Computed values

Br5Cs2LiSr [Cmc21, #36] was studied in r²SCAN+rVV10, where its electron effective mass equals 0.43 electron masses.

CrKO7V2 [P2/c, #13] was studied in r²SCAN+U, where its electron effective mass equals 7.00 electron masses.

AsBaH2Sc [Cmcm, #63] was studied in DFT-r2SCAN, where its electron effective mass equals 0.11 electron masses.

AgCuO4Pb [Imma, #74] was studied in DFT-r2SCAN, where its electron effective mass equals 1.80 electron masses.

Within DFT-r2SCAN, LuMo4Na5O16 [I41/a, #88] is found to have an electron effective mass of 4.20 electron masses.

AsSe4U [P2/m, #10] was studied in r²SCAN+rVV10, where its electron effective mass equals 4.60 electron masses.

Within r²SCAN+rVV10, C13H9Cl2N5OS2 [P-1, #2] is found to have an electron effective mass of 19.00 electron masses.

Within DFT-r2SCAN, Li2PbSe4U [P2/m, #10] is found to have an electron effective mass of 4.50 electron masses.